Simulation summary

compound, symmetry, system, functional, remark, formation energy E_f [eV]
NbW3S5Se3, P3m1, "neutral S vacancy (site 2 of 5), 36-atom cell, from the pure elements", HSE06+D3(BJ), doubtful: it includes the strain energy of another functional's geometry, 4.37
NaFe2BiO6, R3, "neutral Fe monovacancy (VFe) (site 1 of 2), 40-atom host supercell, chemical potentials taken from the elemental phases", DFT-HSE06, doubtful: it includes the strain energy of another functional's geometry, 7.47
Ba5Pt2In, Fmmm, "neutral In monovacancy (VIn), 32-atom host supercell, chemical potentials taken from the elemental phases", DFT-r2SCAN, -, 1.68
Pb7Se3Te4, P1, "neutral Te monovacancy (VTe) (site 3 of 4), 42-atom host supercell, chemical potentials taken from the elemental phases", vdW-DF3-opt1, doubtful: it includes the strain energy of another functional's geometry, 2.27
MoPt2Ge3, Pmc21, "neutral Ge monovacancy (VGe) (next to 2 Ge, 1 Mo and 5 Pt), 24-atom host supercell, chemical potentials taken from the elemental phases", DFT-HSE06, doubtful: it includes the strain energy of another functional's geometry, 2.72
MgHf3Pd12, P4/mmm, "neutral Mg-on-Hf antisite defect (MgHf) (site 2 of 2), 32-atom host supercell, chemical potentials taken from the elemental phases", DFT-r2SCAN, -, 1.87
Ta2CrS6, C2/m, "neutral Ta monovacancy (VTa), 36-atom host supercell, chemical potentials taken from the elemental phases", r²SCAN+rVV10, -, 4.54
Hf4AlC2Se, P-6m2, "neutral Se-on-C antisite defect (SeC), 32-atom host supercell, chemical potentials taken from the elemental phases", DFT-r2SCAN, -, 2.32